DFT results

BuPO3H2 adsorbed on Ru(0001), with a quarter layer of O in hcp hollows (2×2), coverage 0.57 per nm², intact / r²SCAN+rVV10 / shortest bond from adsorbate O to surface Ru: 2.08 Å / shortest hydrogen bond (O-H···O, from the adsorbate's H to the acceptor): 1.66 Å / largest change in P-O bond length on adsorption: -0.043 Å / largest change in O-H bond length on adsorption: 0.032 Å